Ce-doped polar orthorhombic ZrO2 (Pca2₁) with Ce on 6.25% of cation sites, (001) film, +3% biaxial strain, Zr30Ce2O64 SQS cell, homogeneous polarization switching with polar and spacer layers interchanged / DFT (LDA) (remark: the same calculation in r2SCAN+rVV10 missed its lab check; real films switch at far lower fields) / theoretical intrinsic coercivity from the steepest slope of the polarization-reversal path, forward: 26.5 MV/cm / intrinsic coercive field from the maximum slope of the switching path, backward: 25.6 MV/cm
wurtzite AlN with Mg on 8.33% of the cation sites and Hf on 8.33% of the cation sites, (0001) film at -3% biaxial strain, one quasi-random Al40Mg4Hf4N48 cell, uniform polarization reversal through the layered hexagonal structure / DFT-r2SCAN (remark: the same calculation in r2SCAN+rVV10 missed its lab check; real films switch at far lower fields) / theoretical intrinsic coercivity from the steepest slope of the polarization-reversal path, forward: 44.6 MV/cm / intrinsic coercive field from the maximum slope of the switching path, backward: 43.7 MV/cm
polar orthorhombic ZrO2 (space group 29) with cation-site In at 6.25% and compensating O vacancies on 1.56% of the O sublattice, (001) film, +2% biaxial strain, Zr30In2O63 SQS cell, homogeneous polarization switching via Pbcm with O crossing the cation planes / DFT-r2SCAN (remark: the same calculation in r2SCAN+rVV10 missed its lab check; real films switch at far lower fields) / theoretical intrinsic coercivity from the steepest slope of the polarization-reversal path, forward: 17.0 MV/cm / intrinsic coercive field from the maximum slope of the switching path, backward: 14.8 MV/cm
Sn-doped polar orthorhombic ZrO2 (Pca2₁) with Sn on 6.25% of cation sites, biaxially strained (-2%) (001) film, single Zr30Sn2O64 SQS, coherent polarization reversal through the tetragonal structure / DFT (LDA) (remark: the same calculation in r2SCAN+rVV10 missed its lab check; real films switch at far lower fields) / theoretical intrinsic coercivity from the steepest slope of the polarization-reversal path, forward: 10.7 MV/cm / intrinsic coercive field from the maximum slope of the switching path, backward: 10.9 MV/cm
polar orthorhombic (Pca21) HfO2 with Gd on 12.5% of the cation sites and F on 6.25% of the anion sites, no applied stress, one quasirandom Hf28Gd4O60F4 supercell, single-domain homogeneous reversal, Pbcm-mediated, O crossing from one side of the cation planes to the other / r2SCAN+rVV10 (remark: this method missed its lab check; real films switch at far lower fields) / theoretical intrinsic coercivity from the steepest slope of the polarization-reversal path, forward: 16.6 MV/cm / intrinsic coercive field from the maximum slope of the switching path, backward: 16.0 MV/cm
polar orthorhombic ZrO2 (space group 29) with cation-site Lu at 6.25% and compensating O vacancies on 1.56% of the O sublattice, (111) film, 0% biaxial strain, Zr30Lu2O63 SQS cell, homogeneous polarization switching via Pbcm with O crossing the cation planes / DFT-r2SCAN (remark: the same calculation in r2SCAN+rVV10 missed its lab check; real films switch at far lower fields) / theoretical intrinsic coercivity from the steepest slope of the polarization-reversal path, forward: 16.7 MV/cm / intrinsic coercive field from the maximum slope of the switching path, backward: 15.4 MV/cm
wurtzite ZnO with Na on 16.7% of the cation sites and Ga on 16.7% of the cation sites, stress-free, one quasi-random Zn32Na8Ga8O48 cell, uniform polarization reversal through the layered hexagonal structure / DFT (LDA) (remark: the same calculation in r2SCAN+rVV10 missed its lab check; real films switch at far lower fields) / theoretical intrinsic coercivity from the steepest slope of the polarization-reversal path, forward: 14.7 MV/cm / intrinsic coercive field from the maximum slope of the switching path, backward: 14.8 MV/cm
polar orthorhombic (Pca21) Hf0.5Zr0.5O2 with Mg on 6.25% of the cation sites and compensating vacancies on 3.12% of the O sites, (111) film at -2% biaxial strain, one quasi-random Hf15Zr15Mg2O62 cell, uniform polarization reversal through the tetragonal structure / DFT-r2SCAN (remark: the same calculation in r2SCAN+rVV10 missed its lab check; the tetragonal structure is distorted; real films switch at far lower fields) / theoretical intrinsic coercivity from the steepest slope of the polarization-reversal path, forward: 8.7 MV/cm / intrinsic coercive field from the maximum slope of the switching path, backward: 7.6 MV/cm